DFT results

tetragonal TiRu5Al4 (P4/mmm) (pressure: 5 GPa) was studied in M06-SX, where its calculated band gap Eg equals 0.0 eV. Ni2Ag2In5Bi (P3m1) (-1.5% biaxial strain in the (0001) plane) was studied in DFT (PBEsol), where its calculated band gap Eg equals 0.0 eV. tetragonal Cu5Zn4Ga (P4/mmm) (fixed Cu5Zn4Sn cell) was studied in hybrid DFT (HSE06), where its calculated band gap Eg equals 0.0 eV. hexagonal Ba9Te2SeC9 (P-62m) was studied in hybrid DFT (HSE06), where its calculated band gap Eg equals 1.4 eV.